Calculated properties

Compound & Case & Theory & Remark & Result \\
\hline
gas-phase abstraction Cu(CH3NC(CH3)NCH3) + OH → Cu(CH$_{3}$NC(CH$_{2}$)NCH$_{3}$) + H$_{2}$O & Me-amd: N,N'-dimethylacetamidinate & r2SCAN-D4//ωB97X-D3(BJ) & the same calculation in ωB97M-V missed its lab check on activation energies; the saddle lies below the separated products & activation enthalpy at 298 K (from separated reactants, doublet path) -116.3 kJ/mol \\
reaction of BCl$_{3}$ with CH$_{3}$SH to form BCl$_{2}$SCH$_{3}$ and HCl in the gas phase & - & CCSD(T)//ωB97X-D3(BJ) & the same calculation in ωB97M-V missed its lab check on activation energies & activation enthalpy at 298 K (from separated reactants, singlet path) 69.2 kJ/mol \\
gas-phase formation of GeCl$_{3}$CH$_{3}$ and Ga(CH$_{3}$)$_{2}$Cl from GeCl$_{4}$ and Ga(CH$_{3}$)$_{3}$ via ligand exchange & - & PW6B95-D3(BJ)//ωB97X-D3(BJ) & not checked against measurements & activation enthalpy at 298 K (from separated reactants, singlet path) 69.6 kJ/mol \\
gas-phase oxidative addition of HF to RhCl(CO)$_{2}$ to form RhHClF(CO)$_{2}$ & - & CCSD(T)//ωB97X-D3(BJ) & the same calculation in ωB97M-V missed its lab check on activation energies; its basis overbinds saddles with such heavy atoms, so the barrier is probably too low & activation enthalpy at 298 K (from separated reactants, singlet path) 61.0 kJ/mol \\